1. LiMnI$_{3}$ in #161: r2SCAN+U+rVV10 maximum local magnetic moment 4.60 μ_B, magnetisation μ$_{0M}$ 0.00 T, energetic preference for ferromagnetism over the lowest-lying alternative ordering -19 meV per magnetic atom
2. LuBC in Cmcm: DFT-r2SCAN volumetric mass density 9.21 g/cm³, energy relative to competing phases 34 meV/atom, crystal binding energy relative to isolated atoms 6.65 eV per atom, DOS(E$_{F}$) 0.17 per eV per atom
3. BeB$_{2}$N$_{2}$ in #166: DFT-r2SCAN atomic volume 6.1 Å³ per atom
4. Cs$_{2}$RbAlCl$_{6}$ in #12, no spin: r2SCAN+rVV10 volumetric mass density 3.19 g/cm³, crystal binding energy relative to isolated atoms 3.60 eV per atom
5. Cs$_{2}$CuInCl$_{6}$ in #63: r2SCAN+rVV10 volumetric mass density 4.13 g/cm³, energy relative to competing phases 32 meV/atom, crystal binding energy relative to isolated atoms 3.32 eV per atom
6. BaZnPb in #194: DFT-HSE06 computed bandgap 0.00 eV
7. cubic barium manganite: DFT-r2SCAN magnetic moment 0.00 Bohr magnetons per atom
8. NaLaNiMoO6 in R3: r2SCAN+U computed bandgap 2.62 eV
9. ilmenite-type sodium manganese trichloride, bands: pbesol: DFT-PBEsol bandwidth W of the frontier d manifold 1.01 eV, magnitude of the largest tight-binding hopping matrix element of the frontier d bands 0.132 eV, spread of the on-site energies of the frontier d orbitals 0.70 eV
10. MgBe$_{2}$P$_{2}$ in #164: LAK volumetric mass density 2.43 g/cm³, energy relative to competing phases -53 meV/atom
11. Na3U2Sb3 in P63/mcm: DFT-PBE computed bandgap 0.00 eV
12. NiCrO$_{3}$ in #161: r2SCAN+U volumetric mass density 5.58 g/cm³, DOS(E$_{F}$) 0.195 per eV per atom
13. Li2TaN2 in P-3m1: DFT-r2SCAN enthalpy of formation -1.00 eV per atom
14. LiScSi$_{2}$O$_{6}$ in #15: DFT-r2SCAN magnetic moment 0.00 Bohr magnetons per atom
15. GdCu5 in P6/mmm: DFT-PBE magnetic moment 0.00 Bohr magnetons per atom
16. chromium mononitride in #140: DFT-r2SCAN enthalpy of formation -0.57 eV per atom [expt.: CrN (Fm-3m): formation enthalpy -121 kJ/mol (298 K)]